{"compound": "monoclinic PtNi₂Se₆", "space_group": "C2/m", "method": "r2SCAN+rVV10", "interband ε2 (0.5 eV)": 32, "interband ε2 (0.75 eV)": 37, "interband ε2 (1 eV)": 36, "interband ε2 (1.25 eV)": 30, "interband ε2 (1.5 eV)": 25, "interband ε2 (2 eV)": 23}